Formula, Symmetry, System, Method, Remark, Surface energy γ [J/m2]
tetragonal RbAgF4(102) slab, #140, -, r²SCAN+rVV10, -, 0.33
orthorhombic TiCoB3(111) slab, #63, spin-unpolarized, r²SCAN, -, 2.99
triclinic Bi23MoAs8Te24(001) slab, #1, -, r²SCAN+rVV10, -, 0.30
HfZr2O6, P42/nmc, (103) surface, r²SCAN, -, 1.32
orthorhombic nickel aluminate(001) slab, #74, -, r²SCAN, may be polar, 1.93
NiPt, Fd-3m, (100) surface, r²SCAN, -, 2.13
triclinic Al4Sn3Ta3S20(001) slab, #1, -, r²SCAN, -, 0.03
CuPt-ordered Ga2SbAs, R3m, (11-26) surface, r²SCAN+rVV10, -, 0.77
orthorhombic KNaSnS3(101) slab, #62, -, r²SCAN, -, 0.32
orthorhombic TaNbO5(011) slab, #62, -, r²SCAN, -, 0.57
orthorhombic Tl2ThTe3(100) slab, #62, -, r²SCAN+rVV10, -, 0.21
GaAl31Sb38, R3, (10-11) surface, r²SCAN+rVV10, perhaps lowered by a distortion, 0.82
tetragonal Zr3Pt2CuIn2Sb(110) slab, #119, -, r²SCAN, -, 1.83
GaAlO3, Pna21, (001) surface, r²SCAN, may be polar, 1.61
orthorhombic BaIrGa3(211) slab, #74, -, r²SCAN, -, 0.94
cubic arsenic(III) sulfide(331) slab, #227, -, r²SCAN+rVV10, -, 0.07
Pt3Al7, Im-3m, (111) surface, r²SCAN, -, 1.31
monoclinic NiRuP6(010) slab, #12, spin-unpolarized, r²SCAN, -, 1.16
orthorhombic Ac2Au(012) slab, #62, -, r²SCAN, -, 0.76
cubic Pt2GaGe3(110) slab, #224, -, r²SCAN, -, 0.97
Pd5GeTe2, I4/mmm, (001) surface, r²SCAN, -, 0.19
MoNiPd, Pmmn, "(001) surface, no spin", r²SCAN, -, 2.09
cubic TiIr7(211) slab, #225, -, r²SCAN, -, 3.04
CsGaC9Te2, C2/m, (001) surface, r²SCAN+rVV10, -, 0.13